DFT results

[LAK on r2SCAN geometries] amorphous InGaZnO4 of low density (5.24 g/cm³), Zn atom (neighbours O at 1.96, 1.98 and 2.03 Å; nearest metal Ga at 2.77 Å; 1.81 Å from the defect) at an O vacancy (charge +1; the missing O was bonded to 1 Ga and 2 Zn; nearest metals Ga at 1.5 Å, Zn at 1.8 Å, Zn at 2.1 Å, Zn at 3.4 Å and Ga at 3.6 Å) (remark: a learned potential made the glass; this form is never the stable one in HSE06): l = 0 component of the spin population in the atom's PAW augmentation sphere = 0.074 electrons, on-site p spin magnetisation within the PAW radius = 0.056 electrons, net spin of d character in the atom's projector augmented-wave sphere = 0.001 electrons